BaSrAg3 (Cmcm) by r²SCAN => average volume per atom 31 Å³ per atom
Zn2SnS4 (I-4) by r²SCAN => average volume per atom 22 Å³ per atom
Nb2WMo2 (Cmcm) by r²SCAN => average volume per atom 17 Å³ per atom
Ca2Pt2Al (Fdd2) by r²SCAN => average volume per atom 22 Å³ per atom